First-principles data

one-shot HSE06 on r²SCAN+rVV10 orbitals and geometries run on freestanding (0001)-oriented α-Al2O3 (corundum structure, R-3c) film 7 cation layers thick, 4.8 × 4.8 × 13.0 Å indexing cell, p(2×2), bare, 2 Mg_Al with 1 V_O per 78 Å² cell, dopants in the sub-surface cation layer (remark: not checked against measurements) finished: solution energy (taking up rock-salt MgO and giving off corundum) = 1.451 eV per Mg
r²SCAN+rVV10 run on a free-standing (001) film of 6 cation layers cut from monoclinic (P21/c) ZrO2, 2×1 cell, bare, doped with 1 Mg for Zr and 1 O vacancy per 54 Å² cell, dopants in the middle layers (remark: not checked against measurements; the doped film is only metastable) finished: Mg incorporation energy from rock salt MgO with monoclinic ZrO2 formed = 1.516 eV per Mg, absolute difference in vacuum-level step between the doped and undoped films = 0.25 eV